Simulation summary

an O vacancy holding one H in amorphous In-Al-Zn oxide (In:Al:Zn = 3:1:2)
functional: HSE06 (relaxed in HSE06)
remark: a learned potential made the glass; not checked against measurements; the RPA puts such levels lower in energy; some of its traps are shallow in r2SCAN, and may ionise in a larger cell; at some sites another trap is over 1 eV lower
standard deviation over sites of the transition level (+1/-1): 0.15 eV
standard deviation over sites of the transition level (+1/-1, after any downhill hop at each charge): 0.23 eV

amorphous indium gallium zinc oxide (In:Ga:Zn = 3:1:1 in atomic ratio) with interstitial oxygen
functional: r²SCAN
remark: a learned potential made the glass; not checked against measurements, and a related check on crystals missed
standard deviation over sites of the transition level (0/-2): 0.19 eV
standard deviation over sites of the transition level above valence band (0/-2): 0.17 eV

interstitial H in amorphous In2O3 (in cells of 150 atoms)
functional: DD-PBE0
remark: a learned potential made the glass; not checked against measurements
standard deviation over sites of the transition level (+1/-1, counting only the hydride at -1): 0.19 eV

one H sitting in an O vacancy of amorphous In-Sc oxide having In:Sc = 5:1
functional: r²SCAN
remark: a learned potential made the glass; not checked against measurements; the RPA puts such levels lower in energy; some of its traps are shallow in r2SCAN, and may ionise in a larger cell; leaves out sites that trap nothing; at some sites another trap is over 1 eV lower
standard deviation over sites of the transition level (+1/-1): 0.38 eV
standard deviation over sites of the transition level (+1/-1, after any downhill hop at each charge): 0.11 eV